As2Se3 (C2/m), Pd on As's site, on the 4i site with 3 Se neighbours at a mean 2.47 Å by r2SCAN+rVV10 (remark: the spin is unsure) => number of unpaired electrons in the +1 charge state 0.0, number of unpaired electrons in the -1 charge state 0.0, number of unpaired electrons in the -2 charge state 1, number of unpaired electrons in the -3 charge state 0.0